Computed values

crystal & symmetry & case & method & maximum atomic displacement in the host lattice [Å] \\
\hline
InScN₂ & Pmc2₁ & neutral scandium self-interstitial (Scᵢ), 32-atom supercell & r2SCAN & 1.536 \\
Mn₄WNb & F4̄3m & neutral nitrogen interstitial defect (Nᵢ), 24-atom supercell & r2SCAN & 0.359 \\
NiTa₃ & Pm3̄n & neutral nitrogen interstitial defect (Nᵢ), 32-atom supercell & r2SCAN & 0.234 \\
Ir₄YCa & F4̄3m & neutral hydrogen interstitial defect (Hᵢ), 24-atom supercell & r2SCAN & 0.080 \\
W₂BiAgO₈ & C2/m & neutral bismuth self-interstitial (Biᵢ), 24-atom supercell & r2SCAN & 2.732 \\
Cu₂AuPd₅ & I4/mmm & neutral carbon interstitial defect (Cᵢ), 32-atom supercell & r2SCAN & 0.117 \\
Au₄Mg₅Ge & P4/mmm & neutral magnesium vacancy (VMg) (site 3 of 3), 40-atom supercell & r2SCAN & 0.282 \\
InNb₆S₈ & P3 & neutral sulfur self-interstitial (Sᵢ), 30-atom supercell & r2SCAN & 1.115 \\
AuPtSr₂N & P4/mmm & neutral gold-on-strontium antisite (AuSr), 30-atom supercell & r2SCAN & 0.211 \\
Nb₃ScBa₄O₁₂ & Im3̄m & neutral boron interstitial defect (Bᵢ), 40-atom supercell & r2SCAN & 0.793 \\
Sc3NiAl5 & P31m & neutral Ar interstitial, 27-atom cell & r2SCAN & 0.969 \\
Sn3Ge3Se5Te & P3m1 & neutral Se interstitial, 36-atom cell & PBEsol & 0.755 \\
AlAg₇ & Fm3̄m & neutral aluminum self-interstitial (Alᵢ), 32-atom supercell & r2SCAN & 1.200 \\
Pd5CuAl6 & P2/m & neutral H interstitial, 24-atom cell & PBEsol & 0.204 \\
SnSi₁₁ & Pm & neutral silicon self-interstitial (Siᵢ), 24-atom supercell & PBEsol & 0.192 \\
Al₃FeZr₂ & R3̄m & neutral zirconium-on-iron antisite (ZrFe), 24-atom supercell & r2SCAN & 0.135 \\
SnMg₄SiO₈ & C2/m & neutral silicon self-interstitial (Siᵢ), 28-atom supercell & HSE06 & 2.229 \\
VZrO₄ & P2/c & neutral hydrogen interstitial defect (Hᵢ), 24-atom supercell & r2SCAN & 0.183 \\
AlIn₃N₂P₂ & Pmm2 & neutral phosphorus-on-aluminum antisite (PAl), 32-atom supercell & r2SCAN & 0.707 \\
CuNbSe₂ & P6₃mc & neutral hydrogen interstitial defect (Hᵢ), 32-atom supercell & r2SCAN & 0.057 \\
SnGe3Si6 & Imm2 & neutral O interstitial, 30-atom cell & r2SCAN & 0.426 \\
HfZr3N2 & Cmmm & neutral H interstitial, 24-atom cell & r2SCAN & 0.047 \\
Ga2SSe2 & Cm & neutral H interstitial, 30-atom cell & r2SCAN & 0.114 \\
PtBaN & P4₂/mmc & neutral oxygen interstitial defect (Oᵢ), 24-atom supercell & r2SCAN & 0.205 \\
Sn₂GeS₂Se₄ & P3m1 & neutral hydrogen interstitial defect (Hᵢ), 36-atom supercell & r²SCAN+D3(BJ) & 0.540 \\
MoNb₁₁ & C2/m & neutral niobium vacancy (VNb) (site 5 of 5), 36-atom supercell & r2SCAN & 0.222 \\
ScYMg₁₄ & P4/mmm & neutral oxygen interstitial defect (Oᵢ), 64-atom supercell & r2SCAN & 0.261 \\
CdSr₂O₃ & Immm & neutral copper interstitial defect (Cuᵢ), 30-atom supercell & r2SCAN & 0.700 \\
InHf₄C₂As & P6̄m2 & neutral indium self-interstitial (Inᵢ), 32-atom supercell & r2SCAN & 0.958 \\
SrSbAsO6 & P312 & neutral O interstitial, 27-atom cell & r2SCAN & 0.691 \\
Ga₇InTe₂Se₆ & P3m1 & neutral hydrogen interstitial defect (Hᵢ), 48-atom supercell & r²SCAN+D3(BJ) & 0.398 \\
CaMgCu2P2 & P-3m1 & neutral P interstitial, 24-atom cell & r2SCAN & 0.846 \\